First-principles data

r²SCAN+U run on Sr4MnF10 (#87) finished: magnitude of the Mn quadrupole coupling constant = 0.266 MHz, Mn NQR frequency ν_NQR (highest line) = 0.080 MHz